Calculated properties

Formula, Symmetry, System, measured, Functional, Remark, Result
Sb2SeTe2, "R3m, No. 160", "sheet, 2L", -, PBE+D3(BJ), doubtful, conduction band minimum below the vacuum level 4.07 eV
zinc-blende SiC, -, "(1 1 0) surface, 12.4 Å slab, dangling bonds saturated with H", -, r²SCAN, -, valence band maximum below the vacuum level 5.27 eV
fcc Cs, -, "(1 1 0) surface, 16.1 Å thick film", "Cs (bcc, Im-3m): work function 2.18 eV (single crystal, (110) face)", PBEsol, -, electron work function 2.00 eV
H-LaBO3, -, "(0 1 0) surface, 5.1 Å thick film", -, HSE06@PBE, -, computed lowest direct bandgap 5.950 eV
PtNiSi, "P3m1, No. 156", -, -, PET-OMat-S (machine-learned potential), -, lowest optical-branch frequency at the BZ center (negative for an imaginary mode) 92.87 1/cm
GaAlP2, "P3m1, No. 156", "Mg_Al (site 2 of 3), site fraction 1/9", -, LDA, doubtful: it includes the strain energy of another functional's geometry, substitution energy 1.36 eV
BiSb3SeTe5, "Cm, No. 8", "neutral Se_Te (site 4 of 5), 30-atom supercell", -, PBE+D3(BJ), -, computed gap between the highest occupied and lowest unoccupied levels 0.150 eV; computed width of the largest electronic gap close to EF 0.351 eV
L12 AuAg3, -, -, -, PBEsol, -, lattice constant a 4.055 Å; calculated density 12.97 g/cc; average nearest-neighbor distance 2.867 Å; smallest interatomic separation 2.867 Å
TiSSe, "P6_3mc, No. 186", "sheet, 4L", -, PBE+D3(BJ), doubtful, conduction band minimum below the vacuum level 5.77 eV
Mg2SnZn3S3Se3, "P31m, No. 157", "(10-10) surface, 6.0 Å thick film", -, PBE, -, valence band maximum below the vacuum level 4.97 eV
HfZrO4, "Pc, No. 7", "(0 1 0) surface, 10.1 Å thick film", -, PBEsol, -, conduction band minimum below the vacuum level 3.67 eV
HfZr3S8, "P-3m1, No. 164", "sheet, 1L", -, HSE06@PBE, -, valence band maximum below the vacuum level 6.95 eV